With r2SCAN+rVV10, we obtain for La₆BiAs₃Te₂ in C2/m a N(EF) including spin-orbit coupling of 0.39 per eV per atom.

Calculations on Au₃Bi in Pmmn with DFT-r2SCAN yield an avg. Bader vol. (Au) of 20.4 Å³ and an avg. Bader vol. (Bi) of 23.0 Å³.

Calculations on CaPt2B in P6222 with DFT-r2SCAN yield a perceptual lightness L* of 78, an a* of 0.00, a CIELAB yellow-blue coordinate b* of 5 and a chroma in the CIE L*a*b* colour space of 5.

With r2SCAN+rVV10, we obtain for Rb₂LiCmCl₆ in Fm-3m a principal component of the electric field gradient at the rubidium site of 0.00 ×10²¹ V/m², a principal component of the electric field gradient at the lithium site of 0.00 ×10²¹ V/m², an electric field gradient Vzz at Cm of 0.00 ×10²¹ V/m², a principal component of the electric field gradient at the chlorine site of 3.03 ×10²¹ V/m², an EFG asymmetry (Cl) of 0.00 and an unsigned quadrupole coupling constant (QCC) of Cl of 5.98 MHz.

Calculations on TlCuPO₄ in C2/c with r2SCAN+U yield a volume per atom of 15.0 Å³/atom.

With DFT-r2SCAN, we obtain for La₄Rh₃Zn in Pmm2 a PDOS(EF) of lanthanum 5d orbitals per eV per atom of La of 0.80, a PDOS(EF) of lanthanum 4f orbitals per eV per atom of La of 0.074, a PDOS(EF) of rhodium 4d orbitals per eV per atom of Rh of 0.21 and a PDOS(EF) of zinc 3d orbitals per eV per atom of Zn of 0.013.

Calculations on Sc₂OSe₂ in Ibam with DFT-r2SCAN yield a G-modulus of 42.4 GPa, a modulus of elasticity of 111 GPa, a negative ratio of transverse to axial strain of 0.31, a mass density of 4.82 g/cm3, a bulk modulus of 96.1 GPa and an AU of 0.48.

Calculations on GdIr2B2 in Fddd with DFT-r2SCAN yield a real permittivity ε′ at 633 nm of 7.0 and an imaginary part of the relative permittivity at 633 nm of 11.

With r2SCAN+rVV10, we obtain for ordered Mg₀.₅Hg₀.₅Te in Pmn2₁ a principal component of the electric field gradient at the magnesium site of -0.122 ×10²¹ V/m², an EFG asymmetry (Mg) of 0.83, an unsigned quadrupole coupling constant (QCC) of Mg of 0.585 MHz and a highest Mg NQR frequency of 0.159 MHz.

Calculations on PuTiO3Cl in C2/m with DFT-r2SCAN yield a magnetic moment per atom of 0.83 Bohr magnetons per atom.

With r2SCAN+rVV10, we obtain for Ta₄MoS₈ in P-3m1 a Drude plasma frequency of 2.76 eV, a root-mean-square Fermi velocity of 3.34 ×10⁵ m/s, an electrical resistivity times electron MFP of 24.9 ×10⁻¹⁶ Ω m², an ωp,min of 0.36 eV, an ωp,max of 3.36 eV and a ρλ along the most favorable axis of 16.7 ×10⁻¹⁶ Ω m².

Calculations on CrRh2O6 in P42/mnm with DFT-r2SCAN yield a logarithmic derivative of the magnetic moment with respect to volume of 1.93 and a bulk modulus of 250 GPa.